{"compound": "m-HfO2", "system": "defect pair of an O monovacancy and O-site S, on the O site with 3 Hf neighbours at a mean 2.08 Å and the O site with 3 Hf neighbours at a mean 2.08 Å, net spin 1 μB at charge +3 and 0 μB at charge +2, in a metastable form at charge +2", "method": "r²SCAN + one-dimensional multiphonon theory with HSE06 coupling", "remark": "it has rearranged away from the named sites; one charge is never the lowest (negative U); the host also self-traps holes; from an extrapolated curve; the repulsion is overstated; such values missed their lab check badly, and real capture can be far faster", "direct multiphonon capture cross-section at 300 K (hole capture at charge +2) [cm²]": 9.2e-20}
{"compound": "amorphous In-Ga-Zn oxide (In:Ga:Zn = 4:2:3)", "system": "In atom (bonded to 4 O; to 5 O without the defect; 2.03 Å from the defect) at an O vacancy with one H 3.7 Å away (charge -1; as H on metal; the missing O was bonded to 1 In, 1 Ga and 2 Zn; the metals nearest to the vacant site are Zn at 1.6 Å, In at 2.0 Å, In at 2.2 Å, Zn at 2.3 Å and Ga at 3.0 Å)", "method": "r2SCAN meta-GGA", "remark": "not checked against measurements; a learned potential made the glass; it may ionize in a larger cell; metals trap two of the electrons, and in HSE06 such forms are almost never as stable as charge +1; without the cell's charged background, about 0.2 eV higher per unit of positive charge; with the core hole its sign may differ", "initial-state In 1s binding-energy shift (relative to its element's mean in the defect-free film) [eV]": 0.27, "initial-state In 1s binding-energy shift (relative to the same atom without the defect) [eV]": 0.37}
{"compound": "amorphous ternary oxide containing gallium and zinc in a mole ratio of 2 to 1", "system": "O atom (bonded to 3 Ga at 1.84 to 1.89 Å) (the higher in coupling of 2 such), defect-free, quenched sample 3", "method": "r2SCAN meta-GGA", "remark": "such values missed their lab check; a learned potential made the glass", "quadrupole coupling C_Q of ¹⁷O [MHz]": 5.85, "field-gradient asymmetry η": 0.11}
{"compound": "hydroxylated (0001) surface of α-Al2O3 with a bridging OH density of 15.3 nm⁻²", "system": "Cl atom (in CH3AlClO3; bonded to Al; accepting 2 H bonds from O) of the adsorbed product of the step O-AlMeCl* + O3 → O-AlCl(CH2-OOOH)* (earlier: AlMe2Cl monomer binds at O-H and loses Me as CH4), coverage 0.73 per nm²", "method": "r²SCAN+rVV10", "remark": "the product may have lower forms", "bond length Cl-Al [Å]": 2.46, "shortest hydrogen-bond length from H to its acceptor (accepted from O) [Å]": 2.06, "height above the adsorbate-free surface's top heavy atom [Å]": 2.6}
{"compound": "a (110) superlattice of perovskite SrTiO3 and SrZrO3", "system": "1 and 3 cation planes in turn, stress-free, space group P21, pseudocubic axes a ≤ b, single domain at 0 K and fixed strain", "method": "DFT (PBEsol)", "remark": "not checked against measurements; the cell is polar, so this may be a frozen ferroelectric's response; omits the quantum motion that keeps real SrTiO3 non-polar", "mean static permittivity": 41.7, "static permittivity normal to the layers": 48.9, "static permittivity along a": 45.7, "static permittivity along b": 46.0, "static permittivity along c": 33.4}
{"compound": "gas-phase ion-pair formation e⁻ + Pt(OH)(dmap) → Pt(dmap)⁺ + OH⁻ + e⁻", "system": "dmap: 1-dimethylamino-2-propoxo", "method": "B2GP-PLYP-D3(BJ)//ωB97X-D3(BJ)", "remark": "not checked against measurements", "thermochemical threshold energy at 0 K [eV]": 8.53}
{"compound": "reaction Al(CH3CH(CH2)CH3)2(iPr-amd)* → Al(CH3CH(CH2)CH3)2* + iPr-amd* on Al/Cu-terminated θ-CuAl2(101)", "system": "iPr-amd: N,N'-diisopropylacetamidinate", "method": "rev-vdW-DF2", "remark": "this method missed its lab check; the surface itself rearranges", "activation barrier from the adsorbed reactant [eV]": 0.43, "energy of the transition state relative to the gas-phase reactant [eV]": -0.73}
{"compound": "hexagonal GeO2", "system": "defect pair of Ge-site Y and Ge-site P, charge +1, spin 1/2, about C1 symmetry, nucleus: P with 4 O at 1.49 to 1.56 Å, part of the defect, 3.65 Å from the atom with the most spin", "method": "DD-PBE0 on HSE06 geometries", "remark": "a lower, rearranged state exists; the isotropic part lacks core polarization", "isotropic ³¹P hyperfine coupling a [MHz]": -0.49, "axial ³¹P hyperfine coupling b (A∥ = a + 2b) [MHz]": 0.61}
{"compound": "amorphous InGaZnO_x (In/Ga/Zn molar ratio 2/3/1)", "system": "In atom (bonded to 5 O; 2.89 Å from the defect) at an O vacancy (charge +2; the missing O was bonded to 2 In, 1 Ga and 1 Zn; nearest metals In at 2.3 Å, Zn at 2.3 Å, In at 2.9 Å, Ga at 2.9 Å and Ga at 3.4 Å)", "method": "LAK on r²SCAN geometries", "remark": "such values missed their lab check, which had only other elements; a learned potential made the glass", "quadrupole coupling C_Q of ¹¹⁵In [MHz]": 188}
{"compound": "zinc-blende InP", "space_group": "F-43m", "system": "interstitial P, charge -1, C2 symmetry, local vibrational mode: the 3rd highest of 4 found about its light atoms, in a phonon gap", "method": "r2SCAN meta-GGA", "remark": "its lab check passed, but had no case like this; may depend on the cell's size and k-points", "harmonic wavenumber [cm-1]": 259}
{"compound": "amorphous InGaZnO_x (In/Ga/Zn molar ratio 1/4/1)", "system": "O atom (bonded to 1 In and 2 Ga at 1.83 to 2.12 Å), defect-free, quenched sample 3", "method": "HSE06 on r²SCAN geometries", "remark": "such values missed their lab check; a learned potential made the glass", "quadrupole coupling C_Q of ¹⁷O [MHz]": 5.91}
{"compound": "α-Ga2O3 (R-3c) with W at 3.12% of the Ga positions and a dopant density of 1.3 × 10²¹ /cm³", "system": "periodic array of neutral dopants, at the undoped r2SCAN lattice, site symmetry 3, no spin-orbit coupling", "method": "HSE06 on r²SCAN geometries", "remark": "not checked against measurements", "band velocity relative to the undoped band's (corrected for the array's band folding, conduction band, at the level that one electron per dopant would reach)": 0.99, "spectral weight kept by the unfolded band (conduction band, at the level that one electron per dopant would reach) [%]": 98, "share of the band on W (conduction band, at the level that one electron per dopant would reach) [%]": 0.7, "share of the band on the replaced atom before doping (conduction band, at the level that one electron per dopant would reach) [%]": 1.6}